Computed values

crystal, symmetry, theory, computed smallest direct gap [eV]
NaAlH2, Cmcm, HSE06 hybrid DFT, 1.356